Q: What does MACE-MPA-0 (machine-learned potential) give for ordered CdSn<sub>0.5</sub>Ge<sub>0.5</sub>O<sub>3</sub> (R3, no. 146)?
A: The bulk modulus is 153 GPa.

Task: estimate the DFT (PBE) result for Pb<sub>2</sub>CGe (R3m, no. 160).
Answer: bulk modulus 47 GPa